| formula | space group | system | functional | result |
|---|---|---|---|---|
| β-As2Te3 | R-3m | +1.6% biaxial strain in the (0001) plane | r2SCAN+D3(BJ) | lowest optical phonon at the zone centre (negative if imaginary) -49.30 cm⁻¹ |
| ordered CdS$_{0.8}$Se$_{0.2}$ | Cm, #8 | - | PBEsol | lowest optical phonon at the zone centre (negative if imaginary) 40.18 cm⁻¹ |
| Ga7P4As2Sb | R3m | - | PET-OMat-S (machine-learned potential) | lowest optical phonon at the zone centre (negative if imaginary) 33.90 cm⁻¹; mean lattice thermal conductivity at 300 K 14.19 W/(m K); lattice thermal conductivity across the c axis at 300 K 16.59 W/(m K); lattice thermal conductivity along the c axis at 300 K 9.395 W/(m K); mean lattice thermal conductivity at 300 K with a single isotope of each element 14.50 W/(m K) |
| Bi2Sb2S3Se3 | R3m | - | rVV10 | lowest optical phonon at the zone centre (negative if imaginary) 18.19 cm⁻¹ |
| InCu$_{2}$AgSe$_{4}$ | I$\bar{4}$2m, #121 | - | PBEsol | lowest optical phonon at the zone centre (negative if imaginary) 51.20 cm⁻¹ |
| In$_{2}$CoSc$_{3}$ | P4/mmm, #123 | - | PET-OMat-S (machine-learned potential) | lowest optical phonon at the zone centre (negative if imaginary) 74.21 cm⁻¹ |
| Zr$_{3}$MgN | Pmmm, #47 | (100) biaxial strain, ε = -3.6% | PBEsol | lowest optical phonon at the zone centre (negative if imaginary) 145.4 cm⁻¹ |
| CuGePS | R3m, #160 | sheared by +2.25% between the [1$\bar{1}$00] and [11$\bar{2}$0] axes | r2SCAN | lowest optical phonon at the zone centre (negative if imaginary) 76.37 cm⁻¹ |